DFT results

r²SCAN run on interstitial O in a stack with an a-Al₂O₃ dielectric and Ru(0001) top and bottom electrodes, 3.5 Å inside the electrode from interface 1, 10.5×10¹³ per cm² (remark: one site in one model) finished: d_min of the O atom (bond to Ru) = 1.9 Å, QTAIM atomic charge of O = -0.98 e